Computed values

formula  space group  case  functional  calculated bandgap [eV]
Sr2Ca2AsPBr2  I4/mmm, #139  -  HSE  0.4
RuFe2Ni3  P4/mmm, #123  (110) slab, 5.3 Å film  GGA-PBEsol  0.0
Ga3PAsSb  Imm2, #44  (100) slab, 8.1 Å film  LDA  0.5
PbSiAsSb  R3m, #160  2D sheet, 2 layers  GGA-PBE  0.0
ordered AlAs0.5P0.5  Pmc21, #26  -  HSE06@PBE  2.4
Cr2In  I4/mmm, #139  (100) slab, 9.0 Å film  GGA-PBEsol  0.0
BiSbTe3  R3m, #160  2D sheet, 1 layer  r²SCAN+rVV10  1.1
Pb2SnTiO6  I4/m, #87  (100) slab, 5.7 Å film  GGA-PBEsol  2.3